compound & symmetry & system & theory & result \\
\hline
ScWO4 & Cmmm & (010) surface, 10.4 Å film & MS-PBEl & electronic density of states near the Fermi level (within about 0.2 eV) 0.480 states/eV per atom \\
Al5N2PSb2 & Imm2, no. 44 & - & HSE06 & electronic density of states near the Fermi level (within about 0.4 eV) 0.154 states/eV per atom \\
YCuBC & P4/nmm, no. 129 & Ni replacing Cu, 1 of 8 replaced & LDA & electronic density of states near the Fermi level (within about 0.4 eV) 0.302 states/eV per atom \\
BaMn2PAs & I4mm & (100) surface, 7.6 Å film & HSE06 & computed VBM–CBM gap 0.00 eV \\